Computed values

formula  space group  case  functional  defect formation enthalpy ΔH_f [eV]
Li17Zr9N17  R3m  neutral N vacancy, N-rich  r²SCAN  4.26
Ag₇Hg(AsO₄)(SO₄)Te₂  P2₁  neutral silver monovacancy (VAg), μ_Ag at the Ag-rich limit  r²SCAN  0.97
CuZn₂Al₃O₈  R-3m  neutral oxygen monovacancy (VO), μ_O at the O-rich limit  r²SCAN  3.42
CaTh₄(AsO₄)₆  C2  neutral oxygen monovacancy (VO), μ_O at the O-rich limit  r²SCAN  2.12
Hf₃AlC₂ MAX phase  P6₃/mmc  neutral aluminum monovacancy (VAl), μ_Al at the Al-rich limit  r²SCAN  2.86
ScGeSe₃  R-3  neutral selenium monovacancy (VSe), μ_Se at the Se-rich limit  HSE06+D3  2.43
Cs₂AgBiBr₆ double perovskite  -  neutral bromine monovacancy (VBr), μ_Br at the Br-rich limit  r2SCAN+rVV10  2.49
Lu₇ScHf₆N₁₄  R-3  neutral nitrogen monovacancy (VN), μ_N at the N-rich limit  GGA-PBEsol  4.19
KCuTiSe₂S  Cmcm  neutral copper monovacancy (VCu), μ_Cu at the Cu-rich limit  r²SCAN  0.83
orthorhombic ZnGeN₂  -  neutral nitrogen monovacancy (VN), μ_N at the N-rich limit  r²SCAN  3.18
HgZnSi₂As₄  I-4  neutral zinc monovacancy (VZn), μ_Zn at the Zn-rich limit  r²SCAN  2.28
Mn₄VN₅  P6₃/mmc  neutral nitrogen monovacancy (v(N)), μ_N at the N-rich limit  r²SCAN  0.73
Mo₃CrC₄  P-6m2  neutral carbon monovacancy (VC), μ_C at the C-rich limit  r²SCAN  1.48
Ba₃Nb₂O₇  I4/mmm  neutral oxygen monovacancy (VO), μ_O at the O-rich limit  r²SCAN  6.34
LuSc(BO₃)₂  R-3  neutral oxygen monovacancy (VO), μ_O at the O-rich limit  r²SCAN  6.87
Ca4Sc7HfZr4AsS23  P1  neutral S vacancy, S-rich  r2SCAN+rVV10  3.94
Zr₁₅Ag₂Hg₂Sb  R-3m  neutral zirconium monovacancy (VZr), μ_Zr at the Zr-rich limit  r2SCAN+rVV10  1.94
TlBiS₂  R-3m  neutral bismuth monovacancy (VBi), μ_Bi at the Bi-rich limit  r²SCAN  2.90
Sc2Ti6WN9  P1  neutral N vacancy, N-rich  r²SCAN  0.86
Mg9Zn2As4Te5  I-4m2  neutral Te vacancy, Te-rich  r2SCAN+rVV10  3.47
LaCuOI2  P21/m  neutral Cu vacancy, Cu-rich  r²SCAN  -0.11
RbMgBi  P4/nmm  neutral Mg vacancy, Mg-rich  r²SCAN  2.46
Si6C6H7  Cm  neutral Si vacancy, Si-rich  r²SCAN  0.21
Pd2GaO6  P42/mnm  neutral O vacancy, O-rich  r²SCAN  1.25